DFT results

formula, space group, system, method, calculated direct band gap [eV]
Bi2Ge2S5, "Pnma, No. 62", -, r²SCAN+rVV10, 1.27
cubic spinel zinc indate, -, -, HSE, 2.97
Au2CmBr5, "P-1, No. 2", -, r²SCAN+rVV10, 1.40
Zn4HfN4, "C2/m, No. 12", spin polarisation off, r²SCAN, 1.16